| Compound | Case | Method | Length of the Cr-Cl bond being cleaved [angstrom] | Mayer bond order for the Cr-Cl bond being cleaved | Length of the Si-H bond being cleaved [angstrom] | Mayer bond order for the Si-H bond being cleaved | Cr···H separation in the nascent bond [angstrom] | Cr–H Mayer bond order (forming bond) |
|---|---|---|---|---|---|---|---|---|
| the transition state of the gas-phase ligand exchange CrO2Cl2 + SiH(CH3)3 → CrH(O)2Cl + SiCl(CH3)3 | singlet path | ωB97X-D3(BJ) | 2.34 | 0.72 | 1.78 | 0.27 | 1.60 | 0.59 |